compound & space group & system & functional & strain energy per atom [meV/atom] & uniaxial tensile stress (negative in compression) [GPa] \\
\hline
Rb$_{4}$HCl$_{2}$Br & P2/m & +1% uniaxial strain along [100] & rev-vdW-DF2 & 0.178 & 0.159 \\